DFT results

| Compound | System | Functional | Remark | Mixing energy relative to isostructural TiS₂ and TiSe₂ sheets [meV per atom] |
|---|---|---|---|---|
| TiSeS | free-standing 2D crystal | SevenNet-0 (machine-learned potential) | doubtful: the cell and its end members may not have kept one structure | -12.32 |